DFT results

crystal & symmetry & method & electrical resistivity of a square nanowire 8 nm wide at room temperature [μΩ·cm] \\
\hline
ScBeSi & P63/mmc & GGA-PBEsol & 29.1 \\